Calculated properties

Task: estimate the DFT (r2SCAN) result for the (10-10) surface of WAl5 (P6322).
Answer: vacuum work function 4.26 eV

Task: estimate the DFT (r2SCAN) result for a (001)-oriented surface of orthorhombic intermetallic Mn$_2$FeGa$_3$ (Cmce).
Answer: vacuum work function 4.59 eV

Task: estimate the DFT (r2SCAN) result for the (101) surface of Ti5Si4 (P41212).
Answer: vacuum work function 4.58 eV

Task: estimate the DFT (r2SCAN) result for a (211)-oriented surface of cubic Zr$_2$Co$_6$C (zirconium cobalt carbide) (Fm-3m).
Answer: vacuum work function 3.97 eV

Q: What does DFT (r2SCAN) give for a (001)-oriented surface of tetragonal CaZrMn$_4$Si$_4$ (calcium zirconium manganese silicide) (P4/mmm)?
A: The vacuum work function is 2.17 eV.

Task: estimate the DFT (r2SCAN) result for the (010) surface of NiVTe2 (Pmna).
Answer: vacuum work function 4.67 eV

Task: estimate the DFT (r2SCAN) result for a (321)-oriented surface of cubic intermetallic Nb$_3$Ir (Pm-3n).
Answer: vacuum work function 3.86 eV

Task: estimate the DFT (r2SCAN) result for the (107) surface of Hf2Ta2Rh (I4/mmm).
Answer: vacuum work function 4.23 eV

Task: estimate the DFT (r2SCAN) result for a (111)-oriented surface of tetragonal intermetallic BaZn$_2$Sn$_2$ (P4/nmm).
Answer: vacuum work function 3.52 eV

Task: estimate the DFT (r2SCAN) result for a (112)-oriented surface of tetragonal intermetallic ScZr$_2$In (I4/mmm).
Answer: vacuum work function 3.96 eV

Q: What does DFT (r2SCAN) give for a (130)-oriented surface of orthorhombic intermetallic ScPtZn (Cmcm)?
A: The vacuum work function is 3.81 eV.

Task: estimate the DFT-PBEsol result for a (001)-oriented surface of tetragonal intermetallic ThMg (P4/nmm).
Answer: vacuum work function 3.42 eV